With MACE-MPA-0+D3(BJ) (machine-learned potential), we obtain for Ca₅OSe₄ in I4̄m2 a shear modulus (Hill average) of 7.00 GPa, a Young's modulus (Hill average) of 19.86 GPa, an elastic constant C11 of 67.53 GPa, an elastic constant C12 of 40.11 GPa, an elastic constant C13 of 29.97 GPa and an elastic constant C33 of 44.89 GPa.
Calculations on PdAgZn₂ in Fm3̄m with PET-OMAD-S (machine-learned potential) yield a shear modulus (Hill average) of 23.19 GPa, a Young's modulus (Hill average) of 65.72 GPa, an elastic constant C11 of 133.0 GPa, an elastic constant C12 of 130.7 GPa, an elastic constant C44 of 71.99 GPa and a Poisson's ratio (Hill average) of 0.417.
With EAM (force field), we obtain for MgNi₅ in Cmmm a shear modulus (Hill average) of 30.68 GPa, a Young's modulus (Hill average) of 84.83 GPa, a Poisson's ratio (Hill average) of 0.382, a longitudinal speed of sound in a polycrystal of 4.920 km/s, a transverse speed of sound in a polycrystal of 2.147 km/s and an elastic Debye temperature of 305.4 K.
With MACE-MPA-0 (machine-learned potential), we obtain for Ba₃Sr₃B₂P₂O₆ in P6̄m2 a shear modulus (Hill average) of 33.25 GPa, a Young's modulus (Hill average) of 82.36 GPa, a highest zone-centre vibration of the computed cell of 1184 cm⁻¹, an energy of mixing from Sr3BPO3 and Ba3BPO3 in the P63/mmc structure of 14.82 meV/atom, a Poisson's ratio (Hill average) of 0.238 and a longitudinal speed of sound in a polycrystal of 4.757 km/s.
Calculations on LaAg2Pt3 in Cmmm with MACE-MPA-0 (machine-learned potential) yield a shear modulus (Hill average) of 42.09 GPa, a Young's modulus (Hill average) of 112.8 GPa, a Poisson's ratio (Hill average) of 0.340, a longitudinal speed of sound in a polycrystal of 3.642 km/s, a transverse speed of sound in a polycrystal of 1.792 km/s and an elastic Debye temperature of 221.3 K.
Calculations on TaCuAl in P4/nmm with PET-OMat-S (machine-learned potential) yield a shear modulus (Hill average) of 27.38 GPa, a Young's modulus (Hill average) of 76.87 GPa, an elastic constant C11 of 145.6 GPa, an elastic constant C12 of 137.6 GPa, an elastic constant C13 of 105.1 GPa and an elastic constant C33 of 218.6 GPa.
Calculations on GaAl2BAs4 in P3m1 with LDA yield a shear modulus (Hill average) of 45.32 GPa, a Young's modulus (Hill average) of 115.2 GPa, an elastic constant C11 of 142.9 GPa, an elastic constant C12 of 54.81 GPa, an elastic constant C13 of 41.09 GPa and an elastic constant C33 of 200.8 GPa.
Calculations on ZrRuCl₆ in P31m with rVV10 yield a shear modulus (Hill average) of 9.12 GPa, a Young's modulus (Hill average) of 23.52 GPa, an elastic constant C11 of 27.79 GPa, an elastic constant C12 of 8.03 GPa and an elastic constant C13 of 8.49 GPa.
With PET-MAD-S 1.6 (machine-learned potential), we obtain for RbSnAs in P3m1 a shear modulus (Hill average) of 16.19 GPa, a Young's modulus (Hill average) of 40.62 GPa, an elastic constant C11 of 53.42 GPa, an elastic constant C12 of 13.75 GPa, an elastic constant C13 of 17.33 GPa and an elastic constant C33 of 44.57 GPa.
With GGA-PBEsol, we obtain for ScB₃N₄ in P4̄3m a shear modulus (Hill average) of 70.60 GPa, a Young's modulus (Hill average) of 194.9 GPa, an elastic constant C11 of 400.3 GPa, an elastic constant C12 of 207.3 GPa and an elastic constant C44 of 57.17 GPa.
With PET-MAD-S 1.6 (machine-learned potential), we obtain for Rb₂AgIrCl₆ in I4/m a shear modulus (Hill average) of 6.76 GPa, a Young's modulus (Hill average) of 19.01 GPa, an elastic constant C11 of 48.54 GPa, an elastic constant C12 of 22.38 GPa, an elastic constant C13 of 30.68 GPa and an elastic constant C33 of 41.93 GPa.
With MACE-MPA-0 (machine-learned potential), we obtain for LiIr2 in Fd-3m a shear modulus (Hill average) of 41.09 GPa, a Young's modulus (Hill average) of 111.2 GPa, an elastic constant C11 of 164.0 GPa, an elastic constant C12 of 107.9 GPa, an elastic constant C44 of 53.03 GPa and a Poisson's ratio (Hill average) of 0.354.